DFT results

## Ni1 Pt2 Rh1 (space group P4/mmm, No. 123)
DFT-r2SCAN results
CIELAB lightness: 88
CIELAB a* (+ red, − green): 0.00
CIELAB yellow-blue coordinate b*: 4
CIELAB chroma: 4